Calculations on interstitial O adjacent to interstitial O in β-gallium oxide (charge -1, spin 1/2, about Ci symmetry, nucleus: O with 1 O at 1.30 Å and 1 Ga at 1.97 Å, part of the defect and with the most spin, mean of 2 alike) with r2SCAN on HSE06 geometries (remark: this charge is never the stable one; the sign means little, as η is near 1) yield an eQV_zz/h at the ¹⁷O nucleus of -14.5 MHz.
With r2SCAN on HSE06 geometries, we obtain for a hafnium–oxygen divacancy in ordered Hf0.5Zr0.5O2 (#7) (polar orthorhombic phase, Hf and Zr in alternate (001) planes, charge -3, spin 1/2, on the O site with 2 Hf and 1 Zr at a mean 2.11 Å, about C1 symmetry, nucleus: O with 2 Hf at 2.10 to 2.32 Å and 2 Zr at 2.14 to 2.25 Å, 2.25 Å from the atom with the most spin) an eQV_zz/h at the ¹⁷O nucleus of -1.25 MHz and a Voronoi spin population of the atom of 0.076 electrons.
With r2SCAN on HSE06 geometries, we obtain for the O vacancy in zirconium silicate (#141) (charge -1, spin 1/2, about Cs symmetry, nucleus: O with 1 Si at 1.63 Å and 2 Zr at 2.14 to 2.26 Å, 3.98 Å from the atom with the most spin, mean of 2 alike) (remark: the sign means little, as η is near 1) an eQV_zz/h at the ¹⁷O nucleus of -2.51 MHz.
With r2SCAN on HSE06 geometries, we obtain for N on O's site next to N on O's site in monoclinic HfO2 (P21/c) (charge +2, spin 1, on the O site with 3 Hf at a mean 2.08 Å and the O site with 3 Hf at a mean 2.08 Å, about C1 symmetry, nucleus: O with 3 Hf at 2.06 to 2.11 Å, 2.66 Å from the atom with the most spin, mean of 2 alike) an eQV_zz/h at the ¹⁷O nucleus of -0.73 MHz and a Voronoi spin population of the atom of 0.027 electrons.
Calculations on Fe on Si's site in alpha-quartz SiO2 (P3221) (charge -1, spin 5/2, about C2 symmetry, nucleus: O with 2 Si at 1.60 to 1.63 Å, 4.03 Å from the atom with the most spin, mean of 2 alike) with r2SCAN on HSE06 geometries yield an eQV_zz/h at the ¹⁷O nucleus of -4.88 MHz and a Voronoi spin population of the atom of 0.003 electrons.
With r2SCAN on HSE06 geometries, we obtain for F on O's site next to interstitial H in Si2N2O (Cmc21) (charge -1, spin 1/2, about Cs symmetry, nucleus: O with 2 Si at 1.62 Å, 3.32 Å from the atom with the most spin) (remark: this charge is never the stable one) an eQV_zz/h at the ¹⁷O nucleus of -5.00 MHz and a Voronoi spin population of the atom of 0.027 electrons.
Calculations on P replacing O in B4 zinc oxide (charge 0, spin 1/2, about C1 symmetry, nucleus: O with 4 Zn at 1.97 to 1.99 Å, 3.29 Å from the atom with the most spin) with r2SCAN on HSE06 geometries yield an eQV_zz/h at the ¹⁷O nucleus of -0.56 MHz and a Voronoi spin population of the atom of 0.041 electrons.
Calculations on an oxygen divacancy in monoclinic zirconia (#14) (charge +1, spin 1/2, on the O site with 4 Zr at a mean 2.21 Å and the O site with 3 Zr at a mean 2.09 Å, about C1 symmetry, nucleus: O with 3 Zr at 2.06 to 2.12 Å, 3.63 Å from the atom with the most spin) with r2SCAN on HSE06 geometries yield an eQV_zz/h at the ¹⁷O nucleus of 0.82 MHz and a Voronoi spin population of the atom of 0.039 electrons.
Calculations on the O vacancy in rutile titanium dioxide (charge +1, spin 1/2, about Cs symmetry, nucleus: O with 3 Ti at 1.87 to 1.99 Å, 1.99 Å from the atom with the most spin) with PBEsol on HSE06 geometries (remark: the defect's images may have set the spin's place; its structure isn't quite that of the measured centre; the sign means little, as η is near 1) yield an eQV_zz/h at the ¹⁷O nucleus of 0.78 MHz.
Calculations on interstitial Al in corundum (alumina) (charge 0, spin 1/2, about C3 symmetry, nucleus: O with 3 Al at 1.75 to 1.80 Å, 2.94 Å from the atom with the most spin, mean of 3 alike) with PBEsol on HSE06 geometries (remark: the state is in doubt; the sign means little, as η is near 1) yield an eQV_zz/h at the ¹⁷O nucleus of -3.11 MHz.
Calculations on a vacancy of Si in HfSiO4 (I41/amd) (charge -1, spin 1/2, about C1 symmetry, nucleus: O with 2 Hf at 1.95 to 1.96 Å, 2.49 Å from the atom with the most spin) with DD-PBE0 on HSE06 geometries (remark: the sign means little, as η is near 1) yield an eQV_zz/h at the ¹⁷O nucleus of -0.79 MHz.
Calculations on Al on a lattice site adjacent to O at an interstitial site in diamond cubic silicon (charge 0, spin 1/2, about Cs symmetry, nucleus: O with 1 Si at 1.61 Å and 1 Al at 1.69 Å, part of the defect, 2.86 Å from the atom with the most spin) with DD-PBE0 on HSE06 geometries (remark: this charge is never the stable one; probably depends on the cell's size; sensitive to the k-mesh) yield an eQV_zz/h at the ¹⁷O nucleus of -3.27 MHz and a Voronoi spin population of the atom of 0.023 electrons.
Calculations on N at an interstitial site in bixbyite indium oxide (charge 0, spin 1/2, about C1 symmetry, nucleus: O with 1 N at 1.34 Å and 2 In at 2.07 to 2.34 Å, part of the defect, 1.34 Å from the atom with the most spin) with r2SCAN on HSE06 geometries yield an eQV_zz/h at the ¹⁷O nucleus of -10.5 MHz and a Voronoi spin population of the atom of 0.343 electrons.
With r2SCAN on HSE06 geometries, we obtain for Fe replacing Ga in IGZO (#10) (Ga and Zn ordered in rows, charge 0, spin 5/2, about Cs symmetry, nucleus: O with 1 Ga at 1.87 Å, 2 Zn at 1.98 Å and 1 Fe at 2.17 Å, 2.17 Å from the atom with the most spin) (remark: the sign means little, as η is near 1) an eQV_zz/h at the ¹⁷O nucleus of -2.49 MHz.